{"compound": "tetragonal Ni4Be3Ge", "space_group": "P4/mmm, tetragonal", "system": "(112) surface plane, spin-unpolarized", "method": "r²SCAN+rVV10", "surface energy [J/m2]": 2.02}
{"compound": "FeSiB", "space_group": "C2/m", "method": "r²SCAN", "largest atomic moment [μB]": 1.08, "magnetisation [T]": 0.00, "size of the spin polarisation at Fermi level [%]": 0.00, "lead of parallel spins over the best other order [meV per magnetic atom]": -43}
{"compound": "monoclinic NbWS4", "space_group": "Pm, monoclinic", "method": "r²SCAN+rVV10", "bulk modulus [GPa]": 57}
{"compound": "orthorhombic CsBF4", "space_group": "Pnma, orthorhombic", "method": "a fit to the RPA's screening (on r²SCAN's bands)", "inverse range of the screening [Å⁻¹]": 1.40}
{"compound": "tetragonal NiZnAl4", "space_group": "I41/amd, tetragonal", "method": "r²SCAN", "density [g/cm³]": 4.01, "energy above competing phases [meV/atom]": 9, "cohesive energy [eV/atom]": 3.68, "states at Fermi level [per eV per atom]": 0.30}
{"compound": "orthorhombic CuGeAsS", "space_group": "Pmn21, orthorhombic", "method": "r²SCAN+rVV10", "bulk modulus [GPa]": 80}
{"compound": "tetragonal ordered Sn0.5Ge0.5O2", "space_group": "P-421m, tetragonal", "method": "r²SCAN+rVV10", "shear modulus [GPa]": 118, "Young's modulus [GPa]": 303}
{"compound": "orthorhombic Cu3Se2S", "space_group": "Cmcm, orthorhombic", "method": "r²SCAN", "net moment [μB/atom]": 0.00}
{"compound": "tetragonal AgAu5Ga", "space_group": "P4/mmm, tetragonal", "method": "r²SCAN", "bulk modulus [GPa]": 128}
{"compound": "Nb2Fe3Al", "space_group": "P63/mmc", "system": "(10-10) surface", "method": "r²SCAN", "surface energy [J/m2]": 2.62}
{"compound": "Mg4O(AsO4)2", "space_group": "P21/c", "method": "DD-r²SCANH with spin-orbit coupling", "calculated band gap [eV]": 7.43}
{"compound": "Cu2HgGeSe2S2", "space_group": "C2", "system": "(100) surface", "method": "RPBE", "remark": "relaxed again to a volume 9% larger than its try's", "adsorption energy of H by RPBE [eV]": 0.83}
{"compound": "tetragonal ordered Ta2Se0.5S0.5", "space_group": "P4mm, tetragonal", "method": "rev-vdW-DF2", "density [g/cm³]": 12.92, "energy above competing phases [meV/atom]": 25, "states at Fermi level [per eV per atom]": 0.60}
{"compound": "tetragonal ordered Zr0.2Ti0.8Be", "space_group": "P4/mmm, tetragonal", "system": "(101) surface plane", "method": "r²SCAN+rVV10", "work function [eV]": 4.06}
{"compound": "orthorhombic ScHf2Sn", "space_group": "Cmcm, orthorhombic", "method": "r²SCAN", "elongation of the equilibrium shape": 1.01, "flatness of the equilibrium shape": 1.79, "share of the equilibrium shape on its main form of face [%]": 45, "mean surface energy of the equilibrium shape [J/m²]": 1.28, "formation energy of a 5 nm particle [eV per atom]": -0.178, "sphericity of the equilibrium shape": 0.86}
{"compound": "tetragonal Ba7SrTi8O24", "space_group": "I4mm, tetragonal", "system": "(110) surface plane", "method": "r²SCAN", "surface energy [J/m2]": 1.33}